formula & space group & case & functional & result \\
\hline
Fe$_{2}$LaSrO$_{5}$ & #26 & - & r²SCAN & maximum local spin moment 3.970 μ_B \\
trigonal Te & #152 & -1.2% uniaxial strain parallel to [1$\bar{1}$00] & GGA-PBE & lowest zone-center optical phonon frequency (negative if imaginary) 80.06 cm⁻¹ \\
Ti3HfCN3 & R3m & - & GGA-PBEsol & formation energy per atom -1.66 eV atom⁻¹ \\
NbLuO$_{4}$ & #65 & - & r²SCAN & volume 12.8 Å^3/atom \\